Calculated properties

Q: What does ωB97M-V/SMD//B3LYP-D4 give for the first transition state in the aqueous cleavage of the Ge-O bond of Ge(OH)3-OSiH3 (a cluster model of SiGe's oxide) by OH⁻ (1 further explicit water, etchant at 1 mol/L, associative path; at this point: Ge-O forms and 2 H transfers)?
A: The Ge-O Wiberg bond order (bond to the leaving group) is 0.65, the IAO net charge q(Ge) of the central atom is 1.72 e, the intrinsic atomic orbital (IAO) charge of the departing oxygen is -1.00 e and the Ge-O WBO (bond being formed) is 0.21.

Q: What does ωB97M-V/SMD//B3LYP-D4 give for the first intermediate in the aqueous cleavage of the Ge-O bond of Ge(OH)3-OSiH3 (a cluster model of SiGe's oxide) by water (6 further explicit waters, in pure water, associative path; at this point: adduct)?
A: The Ge-O Wiberg bond order (bond to the leaving group) is 0.63, the IAO net charge q(Ge) of the central atom is 1.73 e and the intrinsic atomic orbital (IAO) charge of the departing oxygen is -1.01 e.